First-principles data

r²SCAN predicts that Cl on C's site next to interstitial H in 4H-SiC in P63mc (4H polytype, charge -1, C1 but nearly Cs symmetry, local vibrational mode: the 2nd highest of 3) has a KE(defect H)/KE(mode) of 0.94 and an angle of the mode eigenvector to the crystallographic c axis at the defect's hydrogen atom of 90 °.